formula  case  theory  remark  core-level O 1s binding-energy shift (relative to its element's mean in the defect-free film) [eV]
amorphous InGaZnO4 of low density (4.75 g/cm³)  O atom (neighbours Ga at 1.84 Å (which has 4 O), Zn at 1.89 Å (3 O), In at 2.09 Å (4 O); 2.82 Å from the defect) at an O vacancy (charge +2; the missing O was bonded to 1 In, 1 Ga and 1 Zn; nearest metals In at 2.3 Å, Zn at 2.4 Å, Ga at 2.7 Å, Zn at 2.9 Å and Zn at 3.5 Å)  r2SCAN ΔSCF  not checked against measurements; a learned potential made the glass; includes a lasting rearrangement of the glass; without the cell's charged background, about 0.2 eV higher per unit of positive charge  0.98